First-principles data

DFT (r2SCAN) predicts that O solute at the Σ5(210)[001] STGB in fcc Ag (most stable site, one solute atom per 0.75 nm²) has a r_min(O–Ag) measured from the solute of 2.31 Å, a Bader charge on the O solute atom of -1.03 e and a Voronoi atomic volume of segregated O of 12.8 Å^3.